Calculated properties

Calculations on a neutral O vacancy (next to 2 Al, 1 Ga and 1 Mg) in MgGaAlO4 (space group Imma) (28-atom cell, from the pure elements) with DFT-PBEsol yield an E_f of 6.08 eV.
With DFT (LDA), we obtain for a neutral O vacancy (V_{O}) (site 3 of 4) in Mg₄CdZnO₆ (space group P2/m) (24-atom cell, from the pure elements) (remark: doubtful: it includes the strain energy of another functional's geometry) an E_f of 7.08 eV.
With DFT-PBE, we obtain for a neutral Ca vacancy in CsCaH3 (space group R-3m) (under -1% of biaxial strain in the (111) plane (on the ordered crystal's own axes), 45-atom cell, from the pure elements) (remark: doubtful: it includes the strain energy of another functional's geometry) an E_f of 6.97 eV.
With PBE+D3, we obtain for neutral interstitial H (Hᵢ) in ordered Sn₀.₇₅Ge₀.₂₅O₂ (space group Immm) (24-atom cell, from the pure elements) (remark: doubtful: it includes the strain energy of another functional's geometry) an E_f of 0.28 eV.
Calculations on a neutral Si-on-Ge antisite (site 5 of 5) in SiGe5N8 (space group Pm) (28-atom cell, from the pure elements) with DFT-r2SCAN yield an E_f of -2.46 eV.
With DFT-r2SCAN, we obtain for a neutral Nb vacancy (V_{Nb}) (site 1 of 2) in Nb₃WSi₈ (space group Immm) (36-atom cell, from the pure elements) an E_f of 4.70 eV.
With PET-MAD-S 1.6 (machine-learned potential), we obtain for neutral interstitial N (Nᵢ) in Mo₃Ag (space group P2/m) (24-atom cell, Mo-rich) an E_f of -0.07 eV.
Calculations on a neutral In-on-Bi antisite (In_{Bi}) in bismuth indate (space group R32) (30-atom cell, from the pure elements) with AM05 (remark: doubtful: it includes the strain energy of another functional's geometry) yield an E_f of -1.14 eV.
With PET-OMat-S (machine-learned potential), we obtain for a neutral In-on-Se antisite (In_{Se}) (site 1 of 3) in In₃GaSe₃S (space group P3m1) (32-atom cell, from the pure elements) (remark: doubtful: it includes the strain energy of another functional's geometry) an E_f of 2.52 eV.
With PET-MAD-S 1.6 (machine-learned potential), we obtain for a neutral Si vacancy (next to 3 Si and 1 Sn) in Si3Ge2Sn (space group P3m1) (24-atom cell, from the pure elements) an E_f of 1.75 eV.
With optB88-vdW, we obtain for a neutral Mg vacancy (V_{Mg}) in MgCuP (space group Pnma) (24-atom cell, from the pure elements) (remark: doubtful: it includes the strain energy of another functional's geometry) an E_f of 1.72 eV.
Calculations on a neutral Te vacancy (V_{Te}) (site 3 of 3) in a sheet of ordered GaTe₀.₅Se₀.₅ (36-atom cell, from the pure elements) with revPBE+D3(BJ) (remark: doubtful: it includes the strain energy of another functional's geometry) yield an E_f of 2.21 eV.